Simulation summary

formula & case & theory & remark & result \\
\hline
hydrogen interstitial (H_i) in low-density amorphous InGaZnO$_{4}$, density 5.24 g/cc & 168-atom sample no. 2 & r²SCAN & a learned potential made the glass; not checked against measurements; the RPA puts such levels lower in energy; the trap may ionise in a larger cell & transition level below conduction band (+1/-1, between each charge's most stable site) -0.61 eV \\
surface reaction CHC_ads → C2_ads + H_ads on NiSi(111), Ni/Si termination & - & r²SCAN+rVV10//rev-vdW-DF2 & not checked against measurements & reaction energy (each species adsorbed separately) -0.16 eV \\